ordered Hg0.2Zn0.8S (I-4); r²SCAN; ΔHf: -0.84 eV per atom
GeSi3C3Sn (Amm2); BEEF-vdW; volume: 14.3 Å^3/atom
BaPO3 (R3m); DFT-LDA; conduction-band effective mass: 1.19 m_0
CdHg4S3Se2 (I4mm); MS0; ΔHf: -0.06 eV per atom
NiLiTe2 (R-3m); GGA-PBEsol; volume: 20.8 Å^3/atom
WVS2Te2 (P-6m2); HSE; magnetic moment per atom: 0.18 μ_B/atom
zinc-blende cadmium sulphide (F-43m), -1% uniaxial strain along [001]; r2SCAN50; calculated Eg (direct): 4.567 eV [experiment: unstrained CdS (sphalerite, F-43m): band gap = 2.42 eV (298 K)]
Ba2Ag5LaSe5S (Cm), +1% biaxial strain in the (010) plane; r²SCAN; unit-cell edge length a: 14.56 angstrom; b: 4.364 angstrom; unit-cell parameter c: 11.70 angstrom; density: 6.179 g/cm3; average distance from each atom to its closest neighbor: 2.748 angstrom; d_min(Ba–first shell): 3.297 angstrom